Computed values

formula & symmetry & theory & net magnetic moment μ [μB/atom] \\
\hline
EuMnO3 & Pnma & vdW-DF2 & 0.6 \\
distorted rutile MoO₂ & - & PBE & 0.0 \\